Simulation summary

Task: estimate the MACE-MPA-0+D3(BJ) (machine-learned potential) result for SnPb5SiO8 [Imm2] (remark: doubtful: the cell and its end members may not have kept one structure).
Answer: enthalpy of mixing ΔH_mix from the F-43m end members Sn6SiO8 and Pb6SiO8 -7.849 meV atom⁻¹

Q: What does DFT-PBEsol give for tetragonal Sn2Pb4SiO8 [I-4m2, No. 119] (remark: doubtful: the cell and its end members may not have kept one structure)?
A: The enthalpy of mixing ΔH_mix from the F-43m end members Sn6SiO8 and Pb6SiO8 is -10.97 meV atom⁻¹.